Simulation summary

Within r²SCAN, LiEr2(SO4)2F3 (space group Pbcn) (remark: 4f levels left out) is found to have a calculated lowest direct bandgap of 6.95 eV.

La2PdSi3 (space group P6/mmm, No. 191) was studied in r²SCAN, where its plasma energy ħω_p equals 2.95 eV, its Fermi velocity vF (rms) equals 3.78 ×10⁵ m/s, its ρ0 × λ equals 22.5 ×10⁻¹⁶ Ω m², its lowest plasma frequency ωp equals 2.94 eV, its highest plasma frequency ωp in any direction equals 2.95 eV and its resistivity scaling figure of merit ρλ for the best axis equals 21.5 ×10⁻¹⁶ Ω m².

ScRhBi2 (space group P4/nmm, No. 129) was studied in r²SCAN, where its per-atom electron population of the occupied Sc(3d) states equals 1.8, its EF-referenced center of mass of the occupied Sc 3d partial DOS equals -2.18 eV, its per-atom electron population of the occupied Rh(4d) states equals 8.5, its EF-referenced center of mass of the occupied Rh 4d partial DOS equals -2.67 eV, its per-atom electron population of the occupied Bi(6s) states equals 1.8 and its EF-referenced center of mass of the occupied Bi 6s partial DOS equals -11.29 eV.

YSc2Zn9 (space group R-3m, No. 166) was studied in r²SCAN, where its interband ε2 at 0.5 eV equals 74, its interband ε2 at 0.75 eV equals 44, its interband ε2 at 1 eV equals 27, its interband ε2 at 1.25 eV equals 22, its interband ε2 at 1.5 eV equals 17 and its interband ε2 at 2 eV equals 13.

Pd3Sb (space group Pmmn) was studied in r²SCAN, where its interband ε2 at 3 eV equals 10 and its interband ε2 at 5 eV equals 6.0.

Within r²SCAN, Sc4CoNi (space group C2/c) is found to have a per-atom electron population of the occupied Sc(3d) states of 1.9, an EF-referenced center of mass of the occupied Sc 3d partial DOS of -1.64 eV, a per-atom electron population of the occupied Co(3d) states of 8.0, an EF-referenced center of mass of the occupied Co 3d partial DOS of -1.98 eV, a per-atom electron population of the occupied Ni(3d) states of 8.9 and an EF-referenced center of mass of the occupied Ni 3d partial DOS of -2.23 eV.

Zr5Re24 (space group I-43m, No. 217) was studied in r²SCAN, where its average Bader volume per Zr atom equals 12.2 Å3 and its average Bader volume per Re atom equals 16.7 Å3.

Within r²SCAN, RhGe4 (space group P3_121, No. 152) is found to have a colour parameter L* of 82, a CIE 1976 a* coordinate of -2, a CIELAB b* (+ yellow, − blue) of 0.00 and a chroma (C*ab) of 2.